Computed values

Formula & Space group & Case & Functional & Remark & Isotropic ¹⁷O HFCC [MHz] & Anisotropic ¹⁷O hyperfine coupling constant b (A∥ = a + 2b) [MHz] & Voronoi spin population of the atom [electrons] \\
\hline
HfO2 & Pca21 & Si on Hf's site next to Ti on Hf's site, charge -3, spin 3/2, about C1 symmetry, nucleus: O with 1 Si at 1.70 Å and 2 Hf at 2.09 to 2.23 Å, 3.18 Å from the atom with the most spin & DD-PBE0 on HSE06 geometries & a state with opposed spins is lower; the ground state is unsure; the electron may be partly the host's own & -15.2 & -2.13 & 0.046 \\